Computed values

| Compound | Space group | System | Theory | Remark | Result |
|---|---|---|---|---|---|
| ordered GeS0.25Se0.75 | - | two-dimensional (2D) nanosheet | r2SCAN meta-GGA | - | ionization potential (IP) 4.4 eV |
| CsScHgF6 | P312 | - | evGW@r2SCAN | - | theoretical largest energy gap near the Fermi level 8.195 eV; theoretical gap between the highest occupied and lowest unoccupied levels 8.195 eV |
| HfZrPd4In2 | P-6m2 | neutral Pd vacancy (next to 3 Hf, 3 In, 4 Pd and 1 Zr), 32-atom cell, from the pure elements | MACE-MPA-0 (machine-learned potential) | - | defect formation enthalpy ΔHf 1.3 eV |
| KRbAg2O4 | Amm2 | - | DFT (PBEsol) | - | volume 20 Å³ per atom |
| Mg9In2Al | P4/mmm | neutral V_Mg defect (site 1 of 4), 48-atom supercell | DFT (PBEsol) | - | N(E) within ~0.4 eV of EF 0.419 states/eV per atom |
| TiAl5(010) slab | C2/m | 4.3 Å thick | v2-sregTM | - | work function φ 4.2 eV |
| PdPt7Sn | Imm2 | - | r2SCAN meta-GGA | - | average distance from Pt to its 12 nearest neighbors 2.811 Å |
| Sn2MnTe4(110) slab | C2/m | 11.7 Å thick | HSEsol | - | work function φ 5.0 eV |
| Ir2CoAl4(0001) slab | R-3m | 6.6 Å thick | r2SCAN+rVV10 | - | work function φ 4.5 eV |
| Ti5Co3 | P4/mmm | Pd substituting for Co (13-fold site), 1 in 12 | SOGGA | - | spin polarisation near the Fermi level 4.66 % |
| WMo3S4Se4 | P-6m2 | neutral Se_Mo defect (next to 6 S), 36-atom supercell | DD-PBE0 | doubtful | total spin magnetic moment of the cell 0.500 μ_B; maximum spin magnetic moment on a single atom 0.177 μ_B |
| GaSF | R3m | sheet, 2 layers | HSE06+D3(BJ) | doubtful | electron affinity (EA) 3.0 eV |